Calculated properties

Compound & Space group & Case & Functional & Electronic density of states near the Fermi level (within about 0.2 eV) [states/eV per atom] \\
\hline
orthorhombic copper diselenide(100) & Pnnm, No. 58 & 15.0 Å thick film & rVV10 & 0.449 \\